Calculated properties

Calculations on a gallium vacancy near the interface of HfO2 with the (0001) surface of GaN (6.1 Å into the GaN from interface 1 (Ga-face (0001) GaN against HfO2), site bonded to 4 N) with HISS (remark: one site in one model; a metastable level in HSE06; the defect moves or rebonds away from this site; the same calculation in HSE06 missed its lab check) yield a (+3/+2) charge transition level above the VBM of GaN of 1.44 eV.
With TASK, we obtain for an N vacancy near the interface of Si3N4 on polar GaN surfaces (Si3N4/GaN interface #2 (N-polar, (000-1)), 2.2 Å on the amorphous Si3N4 side, bonded to 3 Si) (remark: one site in one model; one charge is only metastable; not converged with the cell's size; the same calculation in HSE06 missed its lab check) a (+1/0) charge transition level above the VBM of GaN of 3.15 eV.
With TASK, we obtain for interstitial O near the interface of Al2O3 on GaN(0001) (2.2 Å into the GaN from interface 1, the Ga face, (0001), of GaN against Al2O3, bonded to 4 Ga at charge +2, bonded to 3 Ga at charge -2) (remark: one site in one model; includes a wider rearrangement of the stack; the defect moves or rebonds away from this site; its depth differs with its charge; the same calculation in HSE06 missed its lab check) a (+2/+1) charge transition level above the VBM of GaN of 0.58 eV and a (+1/0) charge transition level above the VBM of GaN of 1.58 eV.
Calculations on a Ga vacancy near the interface of SiO2 on the polar faces of GaN (5.9 Å into the GaN from interface 1, the Ga face, (0001), of GaN against SiO2, at a site bonded to 4 N) with HISS (remark: one site in one model; the same calculation in HSE06 missed its lab check) yield a (0/-1) charge transition level above the VBM of GaN of 1.61 eV.
With TASK, we obtain for an N vacancy near the interface of pseudomorphic Al0.5Ga0.5N on GaN(0001) (0.9 Å into the GaN from interface 2, the N face, (000-1), of GaN against Al0.5Ga0.5N, at a site bonded to 1 Al + 3 Ga) (remark: one site in one model; a metastable level in HSE06; the same calculation in HSE06 missed its lab check) a (+3/+2) charge transition level above the VBM of GaN of 0.19 eV.
Calculations on O-vacancy defect near the interface between Al2SiO5 and GaN(0001) (3.3 Å deep in amorphous Al2SiO5, from the Ga-face GaN(0001) interface (no. 1), at a site with bonds to 2 Al and 1 Si) with r2SCAN meta-GGA (remark: one site in one model; one charge is only metastable; includes a wider rearrangement of the stack; not converged with the cell's size; a lower structure may be missing; the same calculation in HSE06 missed its lab check) yield a (+2/+1) charge transition level above the VBM of GaN of 3.79 eV and a (+2/0) charge transition level above the VBM of GaN of 2.53 eV.
With r2SCAN meta-GGA, we obtain for V_N with H added near the fully strained Al0.25Ga0.75N/GaN(0001) interface (1.6 Å into the Al0.25Ga0.75N from interface 2, the N face, (000-1), of GaN against Al0.25Ga0.75N) (remark: one site in one model; a metastable level in HSE06; the same calculation in HSE06 missed its lab check) a (+1/0) charge transition level above the VBM of GaN of 1.48 eV.